Sn₈CuNi [C222, #21] by PET-OMat-S (machine-learned potential) => atomic volume 24 A^3/atom